bare Ni(111), ordered monolayer of the amine C18H39N (R-NH2 → RNH2*, R = octadecyl), 4.81 molecules per nm², 1 per cell by rev-vdW-DF2 (remark: this kind of calculation missed its lab check; such tilts were far too large) -> chain tilt angle from the surface normal 35 degrees
ZrO2(001) (monoclinic, clean surface), ordered monolayer of the phosphonic acid C6H7O3P (R-PO(OH)2 → RPO3H* + H*, R = phenyl, H* on a surface anion), 3.73 molecules per nm², 1 per cell by rev-vdW-DF2 (remark: this kind of calculation missed its lab check; such tilts were far too large; includes a rearrangement of the surface) -> chain tilt angle from the surface normal 39 degrees